DFT results

crystal  case  method  remark  result
reaction Ru(EtCp)2* → Ru(cyclo[C(CHCH3)CHCHCHCH])(EtCp)* + H* on Ru(0001)  -  RPBE//rev-vdW-DF2  the reactant is unbound in this method, so this means little  forward activation barrier from the adsorbed reactant 0.70 eV
H–O bond scission of OH* to H* + O* over the Al/Co termination of CoAl(110)  -  rev-vdW-DF2  this method missed its lab check  forward activation barrier from the adsorbed reactant 0.80 eV
scission of surface-bound Al(C2H5)3F into surface-bound Al(C2H5)2F and C2H5 on the Al/Rh termination of RhAl(110)  -  optB88-vdW//rev-vdW-DF2  the same calculation in rev-vdW-DF2 missed its lab check; a bond is so stretched that an adsorbate may be little more than its pieces  forward activation barrier from the adsorbed reactant 0.09 eV
SiI3CH3* → SiI2CH3* + I* on the Si-terminated C54-TiSi2(111) surface  -  r2SCAN+rVV10//rev-vdW-DF2  the same calculation in rev-vdW-DF2 missed its lab check  forward activation barrier from the adsorbed reactant 0.35 eV; apparent activation energy relative to the gas-phase reactant -0.31 eV
reaction Al(Me-amd)(C2H5)2* → Al(C2H5)2* + Me-amd* on Al-terminated RuAl(100)  Me-amd: N,N'-dimethylacetamidinate  optB88-vdW//rev-vdW-DF2  the same calculation in rev-vdW-DF2 missed its lab check  forward activation barrier from the adsorbed reactant 0.58 eV; apparent activation energy relative to the gas-phase reactant -1.38 eV
SiH3N(CH3)2(ads) → SiH2N(CH3)2(ads) + H(ads) on NiSi(111) with mixed Ni/Si termination  -  optB88-vdW//rev-vdW-DF2  the same calculation in rev-vdW-DF2 missed its lab check; the saddle has no imaginary mode on a rigid slab; it probably has a faster way to split; the saddle is mainly another motion than the bond's breaking  forward activation barrier from the adsorbed reactant 0.13 eV; apparent activation energy relative to the gas-phase reactant -1.11 eV
SiBrCl2(a) → SiCl2(a) + Br(a) on the Si-terminated (110) face of Mo5Si3  -  optB88-vdW//rev-vdW-DF2  the same calculation in rev-vdW-DF2 missed its lab check  forward activation barrier from the adsorbed reactant 0.18 eV
reaction CH* → C* + H* on Si-terminated IrSi(011) (axes b < a < c)  -  RPBE//rev-vdW-DF2  the surface itself rearranges  forward activation barrier from the adsorbed reactant 1.49 eV